DFT results

Task: estimate the r2SCAN+rVV10 result for Ga3S (R-3m).
Answer: intermediate principal plasma energy normalized to the largest 1, solar absorptance of a flat surface 30 %, T_vis (daylight, 10 nm thick film) 14 %, Q_LSP (−ε′/ε″) at 633 nm 0.28, 633 nm reflectivity 68 % and polarization contrast in reflectance at 633 nm 4 points

Task: estimate the DFT-r2SCAN result for Ta3Se (P4/nmm, #129).
Answer: intermediate principal plasma energy normalized to the largest 1, solar absorptance of a flat surface 44 %, T_vis (daylight, 10 nm thick film) 31 %, Q_LSP (−ε′/ε″) at 633 nm 0.13, 633 nm reflectivity 53 % and polarization contrast in reflectance at 633 nm 10 points

Q: What does DFT-r2SCAN give for LaCoSiN (P4/nmm, #129)?
A: The intermediate principal plasma energy normalized to the largest is 0.93, the solar absorptance of a flat surface is 63 %, the T_vis (daylight, 10 nm thick film) is 44 %, the Q_LSP (−ε′/ε″) at 633 nm is 0.00, the 633 nm reflectivity is 34 % and the polarization contrast in reflectance at 633 nm is 1 points.

Q: What does DFT-r2SCAN give for In11Se16 (P-4m2, #115)?
A: The intermediate principal plasma energy normalized to the largest is 1, the solar absorptance of a flat surface is 75 %, the T_vis (daylight, 10 nm thick film) is 68 %, the Q_LSP (−ε′/ε″) at 633 nm is 0.00, the 633 nm reflectivity is 26 % and the polarization contrast in reflectance at 633 nm is 0 points.